Simulation summary

1. chalcopyrite cadmium silicon arsenide (space group I-42d), hole-type charge carriers: r2SCAN + SOC highest power factor normalised by the relaxation time at 300 K with a Seebeck coefficient of magnitude no less than 100 microvolts per K 7.6 ×10¹⁰ W/(m K² s)
2. Zn2TeS (space group P-4m2), electrons in the conduction band: HSE06 + SOC highest power factor normalised by the relaxation time at 900 K with a Seebeck coefficient of magnitude no less than 100 microvolts per K 8.5 ×10¹⁰ W/(m K² s)
3. YBi2O4Br (space group P4/mmm), electrons in the conduction band: HSE06 + SOC max. power factor/τ (T = 300 K) 2.4 ×10¹⁰ W/(m K² s), max. power factor/τ (T = 600 K) 6.5 ×10¹⁰ W/(m K² s), max. power factor/τ (T = 900 K) 11 ×10¹⁰ W/(m K² s)
4. PbTi3O7 (space group P21/m), holes: HSE06 + SOC max. power factor/τ (T = 300 K) 11 ×10¹⁰ W/(m K² s), max. power factor/τ (T = 600 K) 19 ×10¹⁰ W/(m K² s), max. power factor/τ (T = 900 K) 23 ×10¹⁰ W/(m K² s)